## MgO3Zn2 (P-3m1)
r²SCAN results
mass density: 5.853 g/cm^3
nearest-neighbor distance averaged over all atoms: 2.117 Å
cell length a: 3.008 Å
unit-cell parameter c: 7.350 Å
⟨dNN⟩ (Zn site, 6-fold coordination): 2.139 Å

## CaGeLa2O (P4/mmm)
HSEsol+SOC results
computed band gap Eg: 0.0 eV